Calculated properties

CdGaNO in No. 29; SevenNet-l3i5 (machine-learned potential); Hill shear modulus 47.43 GPa; Hill Young's modulus EH 127.1 GPa; isotropic Poisson ratio (VRH) 0.340; longitudinal sound speed in the polycrystalline material 5.560 km/s; transverse sound velocity vt of the polycrystalline aggregate 2.741 km/s; Debye characteristic temperature from elastic data 380.6 K
Ba5Zn4Cd2 in No. 38; PET-OMat-S (machine-learned potential); Hill shear modulus 7.18 GPa; Hill Young's modulus EH 19.05 GPa; Γ-point frequency of the computational cell's topmost phonon branch 147.9 1/cm; formation energy referenced to the P-6m2 phases of Ba5Zn6 and Ba5Cd6 -6.472 meV atom⁻¹; isotropic Poisson ratio (VRH) 0.327; longitudinal sound speed in the polycrystalline material 2.313 km/s
Cd2HgO3 in R-3m; MACE-MPA-0 (machine-learned potential); Hill shear modulus 17.80 GPa; Hill Young's modulus EH 50.15 GPa; isotropic Poisson ratio (VRH) 0.409
Bi2Te2Se in Cm; rVV10; Hill shear modulus 15.14 GPa; Hill Young's modulus EH 39.18 GPa; formation energy referenced to the R3m phases of Bi2Te3 and Bi2Se3 10.81 meV atom⁻¹; isotropic Poisson ratio (VRH) 0.294